Simulation summary

Task: estimate the LAK on r2SCAN geometries result for an O atom (neighbours Zn at 1.94 Å (which has 4 O), Zn at 2.00 Å (5 O), Zn at 2.01 Å (5 O), In at 2.13 Å (5 O); 3.88 Å from the defect) at interstitial H (charge -1; as H on metal; nearest metals In at 1.7 Å, In at 2.1 Å, Zn at 2.9 Å, Ga at 3.0 Å and In at 3.1 Å) in amorphous In-Ga-Zn oxide (In:Ga:Zn = 4:2:3) (remark: such values missed their lab check; a learned potential made the glass; usually not the lowest form at this charge).
Answer: ¹⁷O NMR quadrupolar coupling parameter C_Q -1.99 MHz and electric field gradient asymmetry parameter 0.61